Q: What does r2SCAN+rVV10 give for the etch step (*Ge)SiH2F + HF(g) + H2O(g) → *GeH + H2O(g) + SiH2F2(g) (HF breaking the last Si-Ge back bond, with H2O as the proton's relay) on Ge(111), with one H on each top Ge atom (1.25 nm² cell)?
A: The bond length d_Ge–H in the product for the bond formed in the reaction is 1.54 Å.